Computed values

Crystal  Space group  System  Theory  Remark  Result
charge-compensated Al-doped tetragonal ZrO2 (P42/nmc) with Al on 18.8% of cation sites and vacancies on 4.69% of O sites  -  zero pressure, one Zr26Al6O61 SQS  DFT-LDA  the same calculation in r2SCAN+rVV10 missed its lab check; the polar phase is strongly distorted; the tetragonal cell is distorted, and is tetragonal only on average  energy relative to the polar orthorhombic Pca2_1 phase -89.0 meV per formula unit
gaseous MoOCl(OiPr)⁻  -  doublet, anion of: chloro(isopropoxo)oxomolybdenum  r2SCAN-D4//ωB97X-D3(BJ)  -  ΔE_el(doublet → quartet) 0.15 eV
BN  F-43m  Si on N's site, charge -1, no free-carrier scattering, 1e20 defects/cm³  r2SCAN + T-matrix and Boltzmann transport  this method missed its lab check on dopants that give free carriers  LTC at 300 K with the defect modelled solely by its mass difference ΔM 585 W/m·K
amorphous Si3N4 surface with 4.3 NH2 nm⁻² and 4.3 NH nm⁻²  -  reaction N-H* + Ru(tmm)(CO)3 → N-Ru(CO)3(tmm·H)* (Ru(tmm)(CO)3 = tricarbonyl(trimethylenemethane)ruthenium) at a full inhibitor layer of butylamine (bound by BuNH2 → C4H11N*; 1.7 per nm²), 1.16 nm² slab cell, gas phase at 10 Pa  transition-state theory on optB88-vdW//r2SCAN+rVV10  not checked against measurements; a higher saddle may lie on the way; an unconfirmed saddle; its edge-sharing tetrahedra may be unusually reactive; one patch of a glass that a learned potential made; the slab has a lower form; with estimated vibrations  Arrhenius activation energy at 250 °C, relative to the adsorbed state 1.21 eV; log k (base 10, k in s⁻¹) for the surface reaction from the adsorbed state at 250 °C 0.6; log10 of the forward turnover frequency in s⁻¹ at 250 °C, neglecting the reverse reaction -4.4
Ta on Zr's site beside an adatom of H in free-standing monolayer 1T-ZrS2  -  -  r2SCAN+rVV10  not checked against measurements  binding energy of the complex (neutral defects, > 0 is attractive) 0.17 eV
NiAl(110) (clean surface)  -  surface Al atom (bonded to 6 Ni and 2 Al, and to Cl of the adsorbate; 0.2 Å above the adsorbate-free surface's top heavy atom) beside intact adsorbed AlMe2Cl, θ = 1.08 nm⁻²  RPBE ΔSCF on r2SCAN+rVV10 geometries  its lab check passed, but had no case like this; its calibration, in a metal, may not carry over  E_B(Al 2p3/2) (E_F = 0, calibrated to one experimental line) 72.91 eV
gaseous CH3N(CH3)CH2C(CH3)O  -  -  PBE0-D3(BJ)  -  longest C-N bond length 1.45 Å
antipolar orthorhombic (Pbca) ZrO2 with Ca on 3.12% of the cation sites and compensating vacancies on 1.56% of the O sites  -  clamped to the polar phase's (001) plane at -2% biaxial strain, in its own lowest orientation, one quasi-random Zr31CaO63 cell  DFT (PBEsol)  not checked against measurements  ΔE vs. polar Pca21 film -38.7 meV per formula unit
removal of NH2 from gaseous LaBr2(NH2) to leave LaBr2  -  -  r2SCAN-D4//ωB97X-D3(BJ)  not checked against measurements  bond cleavage energy at 0 K 4.05 eV
electron-attachment-induced cleavage of vapor-phase CHClI into neutral CClI and the atomic hydrogen anion  -  -  CCSD(T)//ωB97X-D3(BJ)  not checked against measurements  thermochemical reaction threshold ΔE(0 K) 2.99 eV
clean (11-20) AlN  -  neutral Ge atom on Al's site, computational cell spanning 1.07 nm^2  HSE06-D3(BJ)//r2SCAN+rVV10  its k-points omit Γ, so the gap may be too wide; the reference has a trapped carrier, so it depends on that one's depth  computed gap of the thin slab with its surface states (with Ge in the top atomic layer) 2.23 eV; highest occupied level of the slab (with Ge in the top atomic layer, relative to vacuum) -5.21 eV; lowest unoccupied level of the slab (with Ge in the top atomic layer, relative to vacuum) -2.98 eV; computed gap of the thin slab with its surface states (with Ge in the second atomic layer) 1.29 eV; highest occupied level of the slab (with Ge in the second atomic layer, relative to vacuum) -3.51 eV; lowest unoccupied level of the slab (with Ge in the second atomic layer, relative to vacuum) -2.22 eV
gaseous Ti(NHtBu)4  -  -  PBE0-D3(BJ)  -  interatomic distance between the central titanium atom and the nitrogen atom of the ligand 1.904 Å; intrinsic atomic orbital partial charge on the central titanium 1.36 e; net Bader charge on the Ti center 2.17 e
NaTl  Fd-3m  r2SCAN structure  PBEsol + Boltzmann transport with a constant relaxation time  the same calculation in r2SCAN missed its lab check on Hall coefficients for a constant mean free path; the lattice has imaginary phonons at 295 K in one or more functionals  ordinary low-field Hall coefficient R_H at 295 K (negative for electrons) -1.74 ×10⁻¹⁰ m³/C
a free-standing (011) film of 8 cation layers cut from polar orthorhombic (Pca21) Hf0.5Zr0.5O2  -  polar axis c, Hf and Zr in alternate planes, with 2 × (F⁻ added on the positive face and O replaced by F on the negative face) per 37 Å² cell, faces named by its polarization as cut  r2SCAN+rVV10  not checked against measurements; the film left that phase as it relaxed, and what it became depends on the search  expansion (+) or contraction (−) of the 7–8 cation layer spacing relative to bulk (numbering starts at the face the polarization points toward) -14.5 %
gaseous Mo(O)HCl  -  name: chlorohydridooxomolybdenum  r2SCAN-D4//ωB97X-D3(BJ)  not checked against measurements  ionization energy without geometry relaxation 9.56 eV; adiabatic ionization energy (rearranged cation) 8.53 eV; VEA 1.45 eV; adiabatic electron affinity 1.54 eV; VDE of the anion 1.57 eV
a-In–Ga–Zn–O with cation ratio In:Ga:Zn = 10:1:1  -  O atom (neighbours In at 2.10 Å (which has 6 O), In at 2.19 Å (6 O), In at 2.26 Å (6 O), In at 2.37 Å (6 O)), quenched structure 1, no defects, broadening of 1 eV, energy axis shifted so the ZnO peak matches experiment  LAK with a full core hole on r2SCAN geometries  not checked against measurements; a learned potential made the glass  peak absorption cross section at the oxygen K edge (1st peak out of 2) 0.98 Mb; σ_abs at O K-edge peak 2 of 2 0.84 Mb